Q: What does r2SCAN+U give for NiVO2 [R-3m]?
A: The net magnetic moment μ is 0.0 μ_B/atom.

Task: estimate the r2SCAN+U result for SrZnNiO3 [P4/mmm] (remark: the magnetic order is undecided).
Answer: net magnetic moment μ 0.0 μ_B/atom